First-principles data

Compound  Symmetry  Theory  Absolute difference between majority- and minority-spin VBM energies [eV]  Fully spin-polarised energy range at the bottom of the conduction band [eV]
ZnCr2O(PO4)2  Pnma, No. 62  r²SCAN+U  1.59  0.50
Na3Cr2PuS6  C2/m, No. 12  r2SCAN  1.56  0.67
MgV4O8  Pm, No. 6  r²SCAN+U  2.39  0.94
Na5V7O14  P1, No. 1  r²SCAN+U  2.46  0.80
Eu5SiO4Cl6  C2/c, No. 15  r2SCAN  4.32  0.49
NaTi2I6  C2, No. 5  r²SCAN+U+rVV10  1.22  0.96
LiV2(PO4)(P2O7)  C2  r²SCAN+U  1.74  1.30
W2O2(PO4)(P2O7)  P-1, No. 2  r²SCAN+U  2.11  0.01
LaY3Ti4O12  Pm, No. 6  r²SCAN+U  3.09  0.46
C14H10CuN6O4  Cc, No. 9  r²SCAN+rVV10  0.48  1.29
Cs2CuMnS4  Fddd, No. 70  r²SCAN+rVV10  0.18  0.95
K4NpO2(SO4)2Cl  P2/c, No. 13  r²SCAN+U  1.05  0.28
BaU2N4  Fd-3m, No. 227  r2SCAN  1.54  0.37
α-Co(dca)2  -  r2SCAN  0.68  2.83
MgV4O10  P-1, No. 2  r²SCAN+U  1.55  0.13
K2CuF4  Cmce  r²SCAN+U  0.04  2.24